Computed values

- Sc12Ni6Cu (Im-3): DFT (r2SCAN) 3d orbital population per Sc atom (occupied states) 1.9, occupied Sc 3d band center relative to the Fermi level -1.47 eV, 3d orbital population per Ni atom (occupied states) 8.9, occupied Ni 3d band center relative to the Fermi level -2.25 eV, 3d orbital population per Cu atom (occupied states) 9.7, occupied Cu 3d band center relative to the Fermi level -2.85 eV
- Sr2CaTi3O9 (P1): DFT (r2SCAN) 3d orbital population per Ti atom (occupied states) 2.0, mean energy of the filled titanium 3d states measured from the valence band edge -3.19 eV, 2p orbital population per O atom (occupied states) 5.1, mean energy of the filled oxygen 2p states measured from the valence band edge -2.14 eV
- C16H30Cl4N4O2U (P-1): r2SCAN+rVV10 5f orbital population per U atom (occupied states) 2.7, mean energy of the filled uranium 5f states measured from the valence band edge -1.61 eV, 2p orbital population per C atom (occupied states) 3.0, mean energy of the filled carbon 2p states measured from the valence band edge -4.25 eV, 2p orbital population per O atom (occupied states) 4.4, mean energy of the filled oxygen 2p states measured from the valence band edge -2.53 eV
- C3SSe3Y8 (R-3m, no. 166): DFT (r2SCAN) 4d orbital population per Y atom (occupied states) 1.9, 2p orbital population per C atom (occupied states) 3.4, occupied C 2p band center relative to the Fermi level -2.00 eV, 4p orbital population per Se atom (occupied states) 4.7, occupied Se 4p band center relative to the Fermi level -4.23 eV, 3p orbital population per S atom (occupied states) 4.6
- C20H13NO2 (P21, no. 4): r2SCAN+rVV10 2p orbital population per N atom (occupied states) 3.5, mean energy of the filled nitrogen 2p states measured from the valence band edge -3.27 eV
- Cl2I4ThTl2 (C2/m, no. 12): r2SCAN+rVV10 6s orbital population per Tl atom (occupied states) 2.0, mean energy of the filled thallium 6s states measured from the valence band edge -3.89 eV, 6p orbital population per Tl atom (occupied states) 0.8, 6d orbital population per Th atom (occupied states) 2.2, 5f orbital population per Th atom (occupied states) 0.7, mean energy of the filled thorium 5f states measured from the valence band edge -1.19 eV
- La5RhSn2 (Pbam, no. 55): DFT (r2SCAN) 5d orbital population per La atom (occupied states) 2.1, occupied La 5d band center relative to the Fermi level -1.65 eV, 4f orbital population per La atom (occupied states) 0.1, occupied La 4f band center relative to the Fermi level -1.53 eV, 4d orbital population per Rh atom (occupied states) 8.2, occupied Rh 4d band center relative to the Fermi level -2.87 eV
- LiTl3U2S6 (C2/m): r2SCAN+rVV10 3p orbital population per S atom (occupied states) 4.5, occupied S 3p band center relative to the Fermi level -3.22 eV
- Al11Ni4 (P-1, no. 2): DFT (r2SCAN) 3d orbital population per Ni atom (occupied states) 8.9, occupied Ni 3d band center relative to the Fermi level -2.86 eV, 3p orbital population per Al atom (occupied states) 2.2, occupied Al 3p band center relative to the Fermi level -4.71 eV
- Ca2Ge3Pt4Rh (P-4m2, no. 115): DFT (r2SCAN) 4p orbital population per Ge atom (occupied states) 3.0, occupied Ge 4p band center relative to the Fermi level -4.15 eV
- Ga2O7Si2 (C2/m, no. 12): DFT (r2SCAN) 4s orbital population per Ga atom (occupied states) 0.5, mean energy of the filled gallium 4s states measured from the valence band edge -5.98 eV, 4p orbital population per Ga atom (occupied states) 0.7, mean energy of the filled gallium 4p states measured from the valence band edge -3.78 eV, 3p orbital population per Si atom (occupied states) 0.9, mean energy of the filled silicon 3p states measured from the valence band edge -4.33 eV
- NiP3Rh4Y2 (P-4m2, no. 115): DFT (r2SCAN) 3p orbital population per P atom (occupied states) 3.6, occupied P 3p band center relative to the Fermi level -5.00 eV
- Hf2MnNi9 (P4/mmm, no. 123): DFT (r2SCAN) 5d orbital population per Hf atom (occupied states) 3.3, occupied Hf 5d band center relative to the Fermi level -3.27 eV, 3d orbital population per Mn atom (occupied states) 5.6, occupied Mn 3d band center relative to the Fermi level -2.67 eV, 3d orbital population per Ni atom (occupied states) 8.8, occupied Ni 3d band center relative to the Fermi level -2.07 eV
- Ga2Pd6Sb (P-62m, no. 189): DFT (r2SCAN) 5s orbital population per Sb atom (occupied states) 1.5, occupied Sb 5s band center relative to the Fermi level -10.29 eV, 5p orbital population per Sb atom (occupied states) 3.2, occupied Sb 5p band center relative to the Fermi level -4.52 eV
- Cs2Te2 (Pbam): r2SCAN+rVV10 5p orbital population per Cs atom (occupied states) 6.0, mean energy of the filled cesium 5p states measured from the valence band edge -8.89 eV, 5s orbital population per Te atom (occupied states) 1.8, mean energy of the filled tellurium 5s states measured from the valence band edge -10.32 eV, 5p orbital population per Te atom (occupied states) 4.8, mean energy of the filled tellurium 5p states measured from the valence band edge -1.67 eV
- C17H14O3S (P-1, no. 2): r2SCAN+rVV10 3p orbital population per S atom (occupied states) 1.5, mean energy of the filled sulfur 3p states measured from the valence band edge -7.69 eV
- F4In2Mg (I4/mmm, no. 139): DFT (r2SCAN) 5s orbital population per In atom (occupied states) 1.8, mean energy of the filled indium 5s states measured from the valence band edge -1.63 eV, 5p orbital population per In atom (occupied states) 0.5, mean energy of the filled indium 5p states measured from the valence band edge -3.58 eV, 2p orbital population per F atom (occupied states) 5.7, mean energy of the filled fluorine 2p states measured from the valence band edge -3.86 eV
- Br8Ge3Mg (R-3m, no. 166): r2SCAN+rVV10 4s orbital population per Ge atom (occupied states) 2.0, mean energy of the filled germanium 4s states measured from the valence band edge -6.08 eV, 4p orbital population per Ge atom (occupied states) 1.6, 4p orbital population per Br atom (occupied states) 5.4, mean energy of the filled bromine 4p states measured from the valence band edge -2.42 eV
- Ba2MnO6Pd (R-3m, no. 166): r2SCAN+U 5p orbital population per Ba atom (occupied states) 5.9, mean energy of the filled barium 5p states measured from the valence band edge -10.72 eV, 3d orbital population per Mn atom (occupied states) 4.8, mean energy of the filled manganese 3d states measured from the valence band edge -4.07 eV, 4d orbital population per Pd atom (occupied states) 7.9, mean energy of the filled palladium 4d states measured from the valence band edge -4.12 eV
- Ga2LaY3 (Pmc21, no. 26): DFT (r2SCAN) 5d orbital population per La atom (occupied states) 2.2, occupied La 5d band center relative to the Fermi level -1.29 eV, 4f orbital population per La atom (occupied states) 0.1, occupied La 4f band center relative to the Fermi level -0.88 eV, 4d orbital population per Y atom (occupied states) 1.9, occupied Y 4d band center relative to the Fermi level -1.38 eV
- F3Ir2O2 (C2/c, no. 15): DFT (r2SCAN) 5d orbital population per Ir atom (occupied states) 6.8, occupied Ir 5d band center relative to the Fermi level -3.33 eV, 2p orbital population per O atom (occupied states) 4.8, occupied O 2p band center relative to the Fermi level -6.08 eV, 2p orbital population per F atom (occupied states) 5.6, occupied F 2p band center relative to the Fermi level -6.11 eV
- Ba2F2S2Zn (P-4m2, no. 115): DFT (r2SCAN) 5p orbital population per Ba atom (occupied states) 5.9, mean energy of the filled barium 5p states measured from the valence band edge -11.59 eV, 3d orbital population per Zn atom (occupied states) 10, mean energy of the filled zinc 3d states measured from the valence band edge -6.04 eV, 3p orbital population per S atom (occupied states) 5.3, mean energy of the filled sulfur 3p states measured from the valence band edge -1.38 eV
- Ag2Ga3Sc3 (Cmcm, no. 63): DFT (r2SCAN) 3d orbital population per Sc atom (occupied states) 1.8, occupied Sc 3d band center relative to the Fermi level -1.65 eV, 4d orbital population per Ag atom (occupied states) 9.7, occupied Ag 4d band center relative to the Fermi level -5.53 eV, 4s orbital population per Ga atom (occupied states) 1.2, occupied Ga 4s band center relative to the Fermi level -6.63 eV
- KBiHgSe3 (P21/m): r2SCAN+rVV10 3p orbital population per K atom (occupied states) 6.0, mean energy of the filled potassium 3p states measured from the valence band edge -13.32 eV, 6s orbital population per Bi atom (occupied states) 2.0, mean energy of the filled bismuth 6s states measured from the valence band edge -9.88 eV, 6p orbital population per Bi atom (occupied states) 2.3, 5d orbital population per Hg atom (occupied states) 10
- LaSb2Zn2 (P-3m1, no. 164): r2SCAN+rVV10 5d orbital population per La atom (occupied states) 2.3, occupied La 5d band center relative to the Fermi level -2.95 eV, 4f orbital population per La atom (occupied states) 0.2, occupied La 4f band center relative to the Fermi level -1.90 eV, 3d orbital population per Zn atom (occupied states) 10, occupied Zn 3d band center relative to the Fermi level -8.02 eV
- Zn2CoPoO6 (C2/c): r2SCAN+U 3d orbital population per Zn atom (occupied states) 9.9, mean energy of the filled zinc 3d states measured from the valence band edge -4.98 eV, 3d orbital population per Co atom (occupied states) 7.1, mean energy of the filled cobalt 3d states measured from the valence band edge -2.55 eV, 6p orbital population per Po atom (occupied states) 1.3, mean energy of the filled polonium 6p states measured from the valence band edge -5.67 eV
- Ge2Ni5 (C2/c, no. 15): DFT (r2SCAN) 3d orbital population per Ni atom (occupied states) 8.9, occupied Ni 3d band center relative to the Fermi level -1.96 eV, 4s orbital population per Ge atom (occupied states) 1.4, occupied Ge 4s band center relative to the Fermi level -10.03 eV, 4p orbital population per Ge atom (occupied states) 3.1, occupied Ge 4p band center relative to the Fermi level -4.87 eV
- Br6RbV2 (C2/m, no. 12): r2SCAN+U+rVV10 4p orbital population per Rb atom (occupied states) 6.0, occupied Rb 4p band center relative to the Fermi level -10.70 eV, 3d orbital population per V atom (occupied states) 3.5, occupied V 3d band center relative to the Fermi level -1.77 eV, 4p orbital population per Br atom (occupied states) 5.5, occupied Br 4p band center relative to the Fermi level -3.05 eV
- CsBaPO4 (P21/m): DFT (r2SCAN) 2p orbital population per O atom (occupied states) 5.2, mean energy of the filled oxygen 2p states measured from the valence band edge -1.93 eV
- AuCu3Sc2 (P4mm, no. 99): DFT (r2SCAN) 3d orbital population per Sc atom (occupied states) 2.0, occupied Sc 3d band center relative to the Fermi level -2.22 eV, 3d orbital population per Cu atom (occupied states) 9.7, occupied Cu 3d band center relative to the Fermi level -3.15 eV, 5d orbital population per Au atom (occupied states) 9.6, occupied Au 5d band center relative to the Fermi level -5.24 eV
- CuGe2O6Zn (C2/c, no. 15): r2SCAN+U 3d orbital population per Cu atom (occupied states) 9.2, mean energy of the filled copper 3d states measured from the valence band edge -3.21 eV, 3d orbital population per Zn atom (occupied states) 9.9, mean energy of the filled zinc 3d states measured from the valence band edge -3.83 eV, 4s orbital population per Ge atom (occupied states) 0.5, mean energy of the filled germanium 4s states measured from the valence band edge -7.71 eV
- BrIK2 (R-3m, no. 166): r2SCAN+rVV10 3p orbital population per K atom (occupied states) 6.0, mean energy of the filled potassium 3p states measured from the valence band edge -12.21 eV, 5p orbital population per I atom (occupied states) 5.7, mean energy of the filled iodine 5p states measured from the valence band edge -0.55 eV, 4p orbital population per Br atom (occupied states) 5.8, mean energy of the filled bromine 4p states measured from the valence band edge -1.25 eV